Simulation summary

Calculations on CH3CHOH(a) → CH2CHOH(a) + H(a) on the W(110) facet with harmonic transition-state theory on optB88-vdW//rev-vdW-DF2 (remark: the same calculation in rev-vdW-DF2 missed its lab check on barriers) yield a log10 of the forward rate constant in s⁻¹ (200 °C) of 9.0, a log10 of the forward rate constant in s⁻¹ (300 °C) of 9.7, a log10 of the forward rate constant in s⁻¹ (400 °C) of 10.1 and a log10 of the backward rate constant in s⁻¹ (300 °C, per site at unit coverages) of 4.3. With DFT-r2SCAN, we obtain for a Si dangling bond (Si_3≡Si•) with added F near the Si2N2O/Si(001) interface (1.0 Å into the Si from interface 2) (remark: one site in one model; the site was built around H, so may be tight; a lower structure may be missing; not checked against measurements) a binding energy (positive if bound) relative to interstitial F 8.0 Å into the Si (Fermi level at the VBM of Si) of 2.47 eV, a binding energy (positive if bound) relative to interstitial F 8.0 Å into the Si (Fermi level at mid-gap of Si) of 2.85 eV and a binding energy (positive if bound) relative to interstitial F 8.0 Å into the Si (Fermi level at the CBM of Si) of 2.74 eV.